DFT results

formula, symmetry, functional, result
Al1 Ga2 Ti1, "I4/mmm, No. 139", PBEsol, elastic tensor component C13 54.47 GPa; elastic tensor component C33 214.0 GPa; elastic tensor component C44 86.83 GPa; isotropically averaged Drude plasma energy 4.417 eV; basal-plane Drude plasma energy ħω_p 4.511 eV; free-carrier plasma energy in the c direction 4.221 eV
Nb2Mn3Ge, R-3m, PBEsol, elastic tensor component C13 148.0 GPa; elastic tensor component C33 397.1 GPa; elastic tensor component C44 101.5 GPa; maximum local spin moment 1.085 μB; Poisson's ratio from the Hill-averaged bulk and shear moduli 0.309; polycrystalline P-wave velocity 6.448 km/s
Ga1 P1 S1 Si1, "P3m1, No. 156", rev-vdW-DF2, elastic tensor component C13 13.55 GPa; elastic tensor component C33 30.96 GPa; elastic tensor component C44 10.47 GPa; Poisson's ratio from the Hill-averaged bulk and shear moduli 0.232
Al2SiTe, I-42d, r²SCAN, elastic tensor component C13 42.73 GPa; elastic tensor component C33 92.86 GPa; elastic tensor component C44 41.76 GPa; Poisson's ratio from the Hill-averaged bulk and shear moduli 0.261; polycrystalline P-wave velocity 5.587 km/s; vt (polycrystal) 3.176 km/s
Ba2 Rh1, "P-3m1, No. 164", HSE06, elastic tensor component C13 3.75 GPa; elastic tensor component C33 12.55 GPa; elastic tensor component C44 1.15 GPa; Poisson's ratio from the Hill-averaged bulk and shear moduli 0.336; polycrystalline P-wave velocity 1.882 km/s; vt (polycrystal) 0.935 km/s
Ga5 P1 Sb4, "I-4, No. 82", PBEsol, elastic tensor component C13 40.75 GPa; elastic tensor component C33 90.17 GPa; elastic tensor component C44 43.77 GPa; Poisson's ratio from the Hill-averaged bulk and shear moduli 0.247; HV (empirical estimate) 5.245 GPa; polycrystalline P-wave velocity 4.368 km/s
Rb3HCl2, P-3m1, GAM, elastic tensor component C13 10.66 GPa; elastic tensor component C33 23.34 GPa; elastic tensor component C44 10.84 GPa; Poisson's ratio from the Hill-averaged bulk and shear moduli 0.269; polycrystalline P-wave velocity 3.068 km/s; vt (polycrystal) 1.725 km/s
Cs1 I2 In1, "R-3m, No. 166", LDA, elastic tensor component C13 16.13 GPa; elastic tensor component C33 21.42 GPa; elastic tensor component C44 14.27 GPa; Poisson's ratio from the Hill-averaged bulk and shear moduli 0.337; polycrystalline P-wave velocity 2.369 km/s; vt (polycrystal) 1.175 km/s